First-principles data

monoclinic Be₃Li₂K₂F₁₀ (space group #13) by r2SCAN+rVV10 => volume 12.5 Å³/atom
LiCu2VO4 (space group I-4), temperature: 900, carriers: electrons, doping: 19 by AMSET in r2SCAN with spin-orbit coupling => n-type Seebeck coefficient S (10¹⁹ cm⁻³, 900 K, AMSET) -574 uV/K
tetragonal InLuCsF₇ (space group #99) by DFT-HSE06 => theoretical minimum direct band gap 6.88 eV
YRuB2 (space group Pnma) by DFT-r2SCAN => ΔEf -0.65 eV per atom
monoclinic palladium diarsenide (space group #15) by DFT-r2SCAN => ion-clamped dielectric constant 22.64
hexagonal SnAgYb (space group #187) by DFT-r2SCAN => magnetic moment per atom 0.00 Bohr magnetons per atom
tetragonal Nb₃Ba₂TlO₁₀ (space group #123) by DFT-r2SCAN => ΔEf -2.90 eV per atom
monoclinic CsTe₂ (space group #5) by r2SCAN+rVV10 => energy relaxation rate of a hot hole from polar optical phonon (POP) scattering 0.198 eV/ps, hot-hole mass 0.320 m_e, 1/ε∞ − 1/ε_0 entering the cooling rate 0.0383